{"formula": "NbWSe4", "sg": "P-6m2", "case": "Bi substituting for Se (next to 3 Nb), 25% Bi", "xc": "rev-vdW-DF2", "density of electronic states g(E) within roughly 0.4 eV on either side of the Fermi level [states/eV per atom]": 0.240}
{"formula": "tetragonal intermetallic HfPd2", "sg": "I4/mmm, no. 139", "case": "at a (001) biaxial strain of +2.4%", "xc": "PBE+SOC", "density of electronic states g(E) within roughly 0.4 eV on either side of the Fermi level [states/eV per atom]": 0.555}
{"formula": "germanium-I", "case": "neutral hydrogen interstitial defect, simulation box of 54 atoms", "xc": "GFN1-xTB (tight binding)", "density of electronic states g(E) within roughly 0.4 eV on either side of the Fermi level [states/eV per atom]": 0.101}
{"formula": "ZrTiN2", "sg": "C2/m", "xc": "PBEsol", "density of electronic states g(E) within roughly 0.4 eV on either side of the Fermi level [states/eV per atom]": 0.407}
{"formula": "orthorhombic intermetallic Fe7Co5NiPt", "sg": "Amm2, no. 38", "xc": "optB88-vdW", "density of electronic states g(E) within roughly 0.4 eV on either side of the Fermi level [states/eV per atom]": 0.946, "spin polarisation near the Fermi level [%]": -63.35, "largest single-site spin moment (m_max) [μ_B]": 2.773}
{"formula": "tetragonal lanthanum nickel phosphide LaNi2P2", "sg": "I4/mmm, no. 139", "case": "neutral vacant phosphorus site, simulation box of 25 atoms", "xc": "rSCAN", "density of electronic states g(E) within roughly 0.4 eV on either side of the Fermi level [states/eV per atom]": 0.495}
{"formula": "Ta2W3CN4", "sg": "P-6m2", "case": "O substituting for C, 1 in 4", "xc": "rSCAN", "density of electronic states g(E) within roughly 0.4 eV on either side of the Fermi level [states/eV per atom]": 0.361}
{"formula": "monoclinic hafnium zirconium titanium silicide HfZr2TiSi4", "sg": "Pm, no. 6", "case": "molybdenum-on-zirconium substitution (site 1 of 2), on 1 of 8 sublattice sites", "xc": "r2SCAN", "density of electronic states g(E) within roughly 0.4 eV on either side of the Fermi level [states/eV per atom]": 0.352}